crystal  space group  method  remark  formation enthalpy [eV per atom]  experimental value
orthorhombic GaIn2Sb4Y  No. 25  PBE  -  -0.19  -
rhombohedral O6PbSc2Zr  No. 155  rSCAN  doubtful: it includes the strain energy of another functional's geometry  -3.13  -
W3TiS7Se  P3m1  PBE+rVV10L  doubtful: it includes the strain energy of another functional's geometry  -0.92  -
monoclinic Co3Ni4PtSi4  No. 6  PBE  -  -0.51  -
monoclinic MnNiS6Sb2  No. 5  LDA  doubtful: it includes the strain energy of another functional's geometry  -0.31  -
monoclinic GeSb8Se14Sn  No. 10  rev-vdW-DF2  -  -0.29  -
trigonal Al2AsInSb2  No. 156  LDA  -  -0.18  -
tetragonal O2Sn  No. 139  PBEsol  -  -1.26  O2Sn (cassiterite, P42/mnm): formation enthalpy = -580.74 kJ/mol, or -2.0063 eV/atom (298 K)
rhombohedral Fe3O6Te  No. 146  PBEsol  -  -1.09  -
CrAlF5  Immm  RPBE  doubtful: it includes the strain energy of another functional's geometry  -2.85  -
orthorhombic CoF7K2Mn  No. 74  PBE+U  -  -2.80  -
orthorhombic Hf3Si4Zr  No. 47  PET-MAD-S 1.6 (machine-learned potential)  -  -0.47  -
trigonal Ge2Pb  No. 164  LAK  -  0.17  -
monoclinic Al2COZr6  No. 12  PBE  doubtful: it includes the strain energy of another functional's geometry  -0.98  -
rhombohedral AgAl4PtRu2  No. 166  RPBE  doubtful: it includes the strain energy of another functional's geometry  -0.54  -
rhombohedral EuS2Zn  No. 166  PBE  -  -1.22  -
trigonal Ag6Au5Sn3  No. 156  PBEsol  -  0.07  -
CoAgCu2  R3m  PBEsol  -  0.23  -
ThAl4C4  I4/m  PET-OMat-S (machine-learned potential)  -  -0.24  -
hexagonal La4O3P2  No. 187  MACE-MPA-0 (machine-learned potential)  -  -2.45  -
monoclinic Pb2S2SeZn  No. 8  PBE  doubtful: the cell's symmetry or starting geometry may have kept it from a lower structure  -0.48  -
tetragonal AlNbO4  No. 115  r2SCAN  -  -2.88  -
rhombohedral AlIrNiRh  No. 160  LDA  doubtful: it includes the strain energy of another functional's geometry  -0.17  -
rhombohedral Cl4PbSn  No. 166  PBEsol  doubtful: it includes the strain energy of another functional's geometry  -1.08  -